Computed values

Within r²SCAN, zinc grain-boundary diffusion along the CSL Σ5 (210)[001] symmetric tilt boundary in face-centred cubic rhodium (remark: this method missed its lab check) is found to have an activation enthalpy of diffusion in the [001] direction, including any defect formation enthalpy of 1.77 eV, an activation enthalpy of diffusion in the [12̄0] direction, including any defect formation enthalpy of 2.24 eV, an activation energy difference relative to bulk diffusion, along the easiest direction of -1.71 eV and an activation energy in the easiest direction minus the bulk value, plus the segregation energy of -1.96 eV.
Within GGA-PBEsol, B diffusion along the coincidence interface of Ru(0001) with Ti-terminated TiN(111) (16:13 lattice match, 13.9° rotation, strains of 0.3% and 0.3% in TiN) (remark: the same calculation in r2SCAN missed its lab check; an idealized interface) is found to have an activation enthalpy of diffusion in the [21̄1̄0] direction, including any defect formation enthalpy of 2.07 eV, an activation enthalpy of diffusion in the [011̄0] direction, including any defect formation enthalpy of 2.07 eV, an activation energy difference relative to bulk diffusion, along the easiest direction of 0.27 eV and an activation energy in the easiest direction minus the bulk value, plus the segregation energy of -0.88 eV.
Within GGA-PBEsol, Ga transport along the (101̄2)/[12̄10] symmetric tilt grain boundary in hexagonal close-packed Ru (remark: the same calculation in r2SCAN missed its lab check) is found to have an activation enthalpy of diffusion in the [12̄10] direction, including any defect formation enthalpy of 3.70 eV and an activation enthalpy of diffusion in the [101̄1̄] direction, including any defect formation enthalpy of 4.13 eV.
Within RPBE, Ga diffusion along the symmetrical [11̄0] tilt boundary (Σ = 3, (111) boundary plane) in face-centred cubic Cu (remark: the same calculation in r2SCAN missed its lab check) is found to have an activation enthalpy of diffusion in the [11̄0] direction, including any defect formation enthalpy of 1.58 eV, an activation enthalpy of diffusion in the [112̄] direction, including any defect formation enthalpy of 1.58 eV, an activation energy difference relative to bulk diffusion, along the easiest direction of -0.03 eV and an activation energy in the easiest direction minus the bulk value, plus the segregation energy of -0.02 eV.
F diffusion along the Σ13 (431)[1̄11] symmetric tilt grain boundary in bcc Mo was studied in RPBE (remark: the same calculation in r2SCAN missed its lab check), where its activation enthalpy of diffusion in the [1̄11] direction, including any defect formation enthalpy equals 0.62 eV, its activation enthalpy of diffusion in the [25̄7] direction, including any defect formation enthalpy equals 1.65 eV, its activation energy difference relative to bulk diffusion, along the easiest direction equals -0.09 eV and its activation energy in the easiest direction minus the bulk value, plus the segregation energy equals -2.20 eV.
intragranular diffusion of Re in bulk Ir was studied in GGA-PBEsol (remark: the same calculation in r2SCAN missed its lab check; not relaxed in its magnetic state), where its Q (formation + migration) equals 5.46 eV.